Computed values

## Te [Pm-3m], Sb substituting for Te, 1 in 64
rev-vdW-DF2 results
remark: doubtful: it includes the strain energy of another functional's geometry
substitutional energy: -0.16 eV

## Sc5Co2Te [Fmmm], Ta substituting for Sc (4-fold site), 1 in 20
r²SCAN+SOC results
remark: doubtful: it includes the strain energy of another functional's geometry
substitutional energy: 0.19 eV

## orthorhombic TaZrHf2Si2 [Fmm2, No. 42], point defect W_Hf, sublattice concentration 1/12
PET-MAD-S 1.6 (machine-learned potential) results
substitutional energy: 1.17 eV

## chalcopyrite InAgTe2, point defect Fe_In, sublattice concentration 1/10
r2SCAN results
substitutional energy: 1.35 eV

## monoclinic PtNi [C2/m, No. 12], point defect Zn_Ni (next to 4 Ni and 8 Pt), sublattice concentration 1/16
PBEsol results
remark: doubtful: it relaxed to a cell whose proportions differ from the given one's by over 8%
substitutional energy: -0.80 eV

## Hf3Ta2NbC6 [P-3m1], Sc substituting for Hf (site 2 of 2), 1 in 9
PET-OMat-S (machine-learned potential) results
substitutional energy: 0.32 eV

## Pb4Sn2S3Te3 [P3m1], Al substituting for Sn (next to 3 S and 3 Te), 1 in 6
r2SCAN results
substitutional energy: -0.16 eV

## rhombohedral TiNb2Hf2C5 [R3m, No. 160], point defect Mn_Ti, sublattice concentration 1/4
PBEsol results
substitutional energy: 3.04 eV

## triclinic Sc3Te4 [P-1, No. 2], point defect Se_Te (4-fold site), sublattice concentration 1/20
PET-MAD-S 1.6 (machine-learned potential) results
substitutional energy: -0.74 eV

## C54-TiSi2, point defect Mg_Ti, sublattice concentration 1/12
r2SCAN results
substitutional energy: 3.10 eV

## Ti2Ag [I4/mmm], Pd substituting for Ag, 1 in 9
r²SCAN+SOC results
substitutional energy: -1.12 eV

## Ba2ZnAl2 [C2/m], Hg substituting for Zn, 1 in 7
LDA results
remark: doubtful: it includes the strain energy of another functional's geometry
substitutional energy: -0.54 eV